Simulation summary

Zr₅Sn₃S in P6₃/mcm, neutral interstitial Sn, vs. pure elements, 36 atoms/cell | N12 (remark: doubtful: it includes the strain energy of another functional's geometry) | formation energy: 4.51 eV
IrCo₅(010) slab in Cm, t_film = 5.1 Å | r2SCAN meta-GGA | mean density of states in a window of roughly ±0.2 eV centred on EF: 0.841 states/eV per atom | electron spin polarization in an energy window around EF: -68.19 % | max. atomic spin moment ms: 2.108 μB
Cd₅ZnSe₂Te₄ in P3m1, Sb substitutional on Te (site 2 of 4), 1/16 substitution | r2SCAN meta-GGA | unit-cell edge length a: 4.470 Å | unit-cell parameter c: 22.11 Å | ⟨dNN⟩ (dopant site, 4-fold coordination): 2.724 Å | lattice volume change on a per-atom basis: -0.141 %
Sc₂Se in P3̄m1, neutral interstitial H, periodic cell with 27 atoms | vdW-DF3-opt2 | mean density of states in a window of roughly ±0.4 eV centred on EF: 1.082 states/eV per atom
ordered PtSSe₀.₇₅Te₀.₂₅ in Pm, neutral S antisite on the Pt site (site 2 of 4), periodic cell with 24 atoms | HISS | mean density of states in a window of roughly ±0.4 eV centred on EF: 0.055 states/eV per atom
SnB₂TiO₆ in R3̄, neutral interstitial O, vs. pure elements, 40 atoms/cell | BLYP (remark: doubtful: it includes the strain energy of another functional's geometry) | formation energy: 1.28 eV
chalcopyrite silver aluminum ditelluride, Sn substitutional on Ag, 1/8 substitution | HSE06 hybrid DFT (remark: doubtful: it includes the strain energy of another functional's geometry) | energy of substitution: 2.60 eV
CdPSe2S, Br substituting for Se in a sheet, 1 in 12 | DFT-LDA | calculated max. energy gap near EF: 0.884 eV | calculated gap between the highest occupied and lowest unoccupied levels: 0.000 eV